MACE-MPA-0 (machine-learned potential) predicts that Mn4VPtC2 in Immm (remark: doubtful: it relaxed to a cell whose proportions differ from the given one's by over 8%) has a compression modulus of 203 GPa.